Simulation summary

Crystal, Space group, Case, Method, Remark, Substitution energy [eV]
orthorhombic Ta₂O₅ (tantalum(V) oxide), Cmmm, "Hf-for-Ta substitution, 1 in 8", PBEsol, doubtful, 0.32